Within ωB97M-V/C-PCM//B3LYP-D4, ethylenediamine-assisted hydrolysis of the Ge–Si bond in GeH₂(SiH₃)-SiH₃ (SiGe cluster model) in aqueous solution (3 further explicit waters, etchant at 1 mol/L, direct path with no adduct) (remark: this method missed its lab check; the change with temperature is unreliable; rough, as its top isn't a saddle; ωB97M-V's barriers for Ge and SiGe are far above those from measured etch rates) is found to have a log10 of the reaction rate per bond in 1/s from the Eyring equation at 80 °C with 1 M etchant of -10.7.
Within RPBE//rev-vdW-DF2, an adlayer of (CH₃)₃CN on the Si termination of Mo₃Si(110) (1.35 nm² cell) (remark: not checked against measurements; the surface itself rearranges; a forced packing, past saturation) is found to have a ΔE_f per adsorbate at θ = 4.4 nm⁻² (ref. CH₄(g), NH₃(g), H₂(g)) of 5.30 eV and a ΔE_f per adsorbate at θ = 5.2 nm⁻² (ref. CH₄(g), NH₃(g), H₂(g)) of 6.11 eV.